Simulation summary

We ran r2SCAN+rVV10 on the band of the wag of NH2 bonded to Hf (one mode per cell) at the reacting site after the step O-HfBr3* + NH3 → O-HfBr2(NH2)* + HBr (earlier: HfBr4 binds at O-H and loses Br as HBr) on Q³ α-cristobalite SiO2(101) surface (4.9 SiOH nm⁻²) (1.6 nm² cell) (remark: the product may have lower forms; less sure, as it couples to atoms that were held) and found that its contribution of the assigned motion to the band is 69 %.